Compound  Symmetry  System  Method  Remark  Result
ScInBr₆  Fm3̄m, cubic  -  DFT-PBEsol  doubtful  ε∞ (isotropic average) 4.695; directionally averaged long-wavelength refractive index 2.167
MnRuPt2Ni2  P2/m  -  PET-OMat-S (machine-learned potential)  -  V/N 13.3 Å³/atom
ZrMo₂Se₄Te₂  Cm, monoclinic  biaxially strained by +3% in the (010) plane, cell otherwise fixed  DFT (LDA)  -  density of electronic states g(E) within roughly 0.2 eV on either side of the Fermi level 0.508 states/eV per atom
NbSn₂PtS₈  P2/m, monoclinic  -  rev-vdW-DF2  -  density of electronic states g(E) within roughly 0.4 eV on either side of the Fermi level 0.299 states/eV per atom